C40 tantalum disilicide [P6422, #181] / RPBE / change in equilibrium volume relative to rev-vdW-DF2 1.8 %
CsCl-type nickel monoaluminide / r2SCAN+rVV10 / change in equilibrium volume relative to rev-vdW-DF2 -2.4 %
C54-titanium disilicide / RPBE / change in equilibrium volume relative to rev-vdW-DF2 2.1 %
MnP-type iridium monosilicide / r2SCAN+rVV10 (remark: has imaginary modes) / change in equilibrium volume relative to rev-vdW-DF2 -2.2 %
RhSi [Pnma] / RPBE / change in equilibrium volume relative to rev-vdW-DF2 2.2 %
nickel disilicide [Fm-3m, #225] / optB88-vdW / change in equilibrium volume relative to rev-vdW-DF2 1.4 %
CsCl-type AlIr / optB88-vdW / change in equilibrium volume relative to rev-vdW-DF2 1.0 %
MnP-type NiSi [Pnma] / RPBE / change in equilibrium volume relative to rev-vdW-DF2 2.8 %
fcc Ir [Fm-3m] / RPBE / change in equilibrium volume relative to rev-vdW-DF2 2.1 %
D022 tantalum trialuminide / RPBE / change in equilibrium volume relative to rev-vdW-DF2 2.7 %
L12 scandium trialuminide / RPBE / change in equilibrium volume relative to rev-vdW-DF2 3.2 %
theta-CuAl2 [I4/mcm] / optB88-vdW / change in equilibrium volume relative to rev-vdW-DF2 1.0 %
elemental ruthenium / r2SCAN+rVV10 / change in equilibrium volume relative to rev-vdW-DF2 -1.6 %
orthorhombic PtSi [Pnma] / RPBE / change in equilibrium volume relative to rev-vdW-DF2 2.1 %
C11b tungsten silicide / RPBE / change in equilibrium volume relative to rev-vdW-DF2 1.6 %
A15 Mo3Si [Pm-3n] / RPBE / change in equilibrium volume relative to rev-vdW-DF2 2.2 %